Calculated properties

crystal	space group	theory	result
rhombohedral thallium bismuth sulfide	R-3m	PBEsol	polycrystalline shear modulus in the Voigt-Reuss-Hill approximation 24.71 GPa; E_Hill 63.21 GPa; elastic tensor component C11 87.29 GPa; elastic tensor component C12 26.38 GPa; elastic tensor component C13 35.03 GPa
trigonal calcium metatantalate	P-31m	PET-OMAD-S (machine-learned potential)	lowest Γ-point phonon frequency excluding acoustic modes (imaginary reported as negative) 26.72 cm^-1; average κ_L at room temperature 4.280 W/m-K; 300 K lattice thermal conductivity (LTC) transverse to the c axis 5.113 W/m-K; lattice thermal conductivity parallel to c (300 K) 2.614 W/m-K; isotropic average of the lattice thermal conductivity tensor at room temperature in the absence of isotopic disorder 4.291 W/m-K